First-principles data

compound & space group & system & method & remark & result \\
\hline
reaction HI* → H* + I* on Ir(111) precovered with 2.5 Me-amd per nm² & - & 1.61 nm² cell, Me-amd: N,N'-dimethylacetamidinate & rev-vdW-DF2 & this method missed its lab check on clean surfaces' barriers; any barrier to entering the layer is left out; the saddle is mainly another motion than the bond's breaking & ETS − E(gas-phase reactant) -0.37 eV \\
α-cristobalite SiO2(101) with 4.9 single silanols per nm² & - & band of the Si-O stretch of OH bonded to Si (mixed with the bend of OH bonded to Si; motion of the slab's own bonds; 8 modes per cell) at the reacting site before the step O-H* + HfCl4 → O-HfCl3* + HCl, 1.6 nm² cell & rev-vdW-DF2 & such values missed their lab check in r2SCAN+rVV10 & intensity-weighted centroid of the harmonic frequencies 899 cm⁻¹ \\
hydroxylated rutile SnO2(110) with 4.7 on-top OH and 4.7 bridging OH per square nanometre & - & reaction OH* + H2S → SH* + H2O (surface group's replacement), 1.29 nm² simulation cell & HSE06-D3(BJ)//r2SCAN+rVV10 & not checked against measurements; sensitive to the slab's thickness & activation energy from the adsorbed state 1.17 eV; TS energy vs. separated reactants 0.75 eV; barrier for the back reaction of the adsorbed products 1.38 eV \\
bare W(110) & - & ordered monolayer of the phosphonic acid C11H23O3P (R-PO(OH)2 → RPO3H* + ½ H2, R = undec-10-enyl) & r2SCAN+rVV10 on rev-vdW-DF2 geometries & not checked against measurements; a small difference, which magnifies errors & incremental reaction energy per added molecule (3.54 → 4.04 nm⁻², negative if exothermic) -4.1 eV; incremental reaction energy per added molecule (4.04 → 4.72 nm⁻², negative if exothermic) -5.1 eV \\
wurtzite zinc(II) oxide & P6_3mc & vacancy–Ag complex (V(Zn)–Ag(Zn)), charge -2, spin 1/2, about Cs symmetry, nucleus: Ag with 4 O at 1.97 to 2.39 Å, part of the defect and with the most spin & HSE06 & transition-metal guests' couplings missed their lab check; the orbital term is left out, and may be large & smallest-magnitude principal value of the ¹⁰⁷Ag hyperfine tensor -108 MHz; ¹⁰⁷Ag HFC tensor eigenvalue with the second-largest absolute value -125 MHz; largest-magnitude principal value of the ¹⁰⁷Ag hyperfine tensor -212 MHz; core-polarisation contribution to the isotropic ¹⁰⁷Ag hyperfine constant 14.0 MHz \\
single Pd-for-Ti substitution 4.0 Å under the terminating Al plane of Al3Ti(110) & - & - & BEEF-vdW on rescaled rev-vdW-DF2 geometries & the same calculation in rev-vdW-DF2 missed its lab check on pure metals & formation energy of substitutional Pd on the Ti site (referenced to the elemental solids) -0.05 eV \\
zircon (ZrSiO4) & - & Zr-site Ca & r2SCAN & - & closest calcium–oxygen distance, charge state 0 2.17 Å; displacement of Ca from the lattice site in charge state 0 0.20 Å; closest calcium–oxygen distance, charge state -1 2.19 Å; displacement of Ca from the lattice site in charge state -1 0.08 Å; closest calcium–oxygen distance, charge state -2 2.24 Å; displacement of Ca from the lattice site in charge state -2 0.00 Å \\
solid In2(C4H7O3)2(Me)4 (C4H7O3 has SMILES COC(=O)C(C)[O-]) & - & molecular crystal, space group P1, 1 formula unit per primitive cell & rev-vdW-DF2 & - & mass per unit volume 1.779 g/cc; lowest optical phonon frequency at q = 0 40 cm⁻¹ \\
HfF4 in the amorphous phase & - & ligand transfer F* + B(CH3)3 → CH3* + BF(CH3)2, which hands CH3 to a top Hf atom (originally bonded to 6 F), in-plane supercell area: 1.39 nm2 & ωB97M-V//r2SCAN+rVV10 & not checked against measurements; one site of one small amorphous model & reactant adsorption energy before reaction (negative means binding) -0.42 eV; reaction energy from the separated reactants to the separated products 0.70 eV; energy of reaction from the isolated reactants to the adsorbed products, without desorption 0.01 eV; product desorption energy 0.69 eV \\
bare monoclinic ZrO2(001) & - & ordered monolayer of the phosphonic acid C4H11O3P (R-PO(OH)2 → RPO3H* + H*, R = butyl, H* on a surface anion), 2.48 molecules per nm², 2 per cell & r2SCAN+rVV10 on rev-vdW-DF2 geometries & not checked against measurements; the surface may rebuild to a lower form; protons moved, so the layer isn't quite the equation's product; includes a rearrangement of the surface & average reaction energy per adsorbate (uncoated surface and gas as reference, negative = favourable) -4.29 eV \\
amorphous HfO2 with 6.7 OH per nm² & - & Cl atom (in Cl4Ta; bonded to Ta; accepting an H bond from O) of the adsorbed product of the step O-H* + TaCl5 → O-TaCl4* + HCl, coverage 0.84 per nm² & r2SCAN ΔSCF on r2SCAN+rVV10 geometries & not checked against measurements; one small patch, and a learned potential made the glass; the product may have lower forms & Cl 2p3/2 CLS relative to gas-phase TaCl5 (Cl bonded to Ta, averaged over 5 atoms) -3.25 eV; initial-state term of the Cl 2p3/2 core-level binding-energy shift relative to Cl with an Ta neighbour in gaseous TaCl5, averaged over 5 such atoms -2.44 eV; CLS_FS of Cl 2p3/2 with respect to Cl bonded to Ta in gaseous TaCl5, a mean over 5 such atoms -0.81 eV \\
the reaction chd* → cyclo[CH2CHCHCHCHCH]* + H* on Mo(110) precovered with 3.6 N(CH3)2 per nm² & - & 1.12 nm² cell, chd: 1,3-cyclohexadiene & harmonic transition-state theory on RPBE//rev-vdW-DF2 & the layer rearranges into a higher form than its reference, and a lower one may exist; any barrier to entering the layer is left out; may be too fast, as any rise to the separated fragments isn't counted & log10 of the unblocked reaction probability per gas-surface encounter at 300 °C (no blocking by the layer) -19.0 \\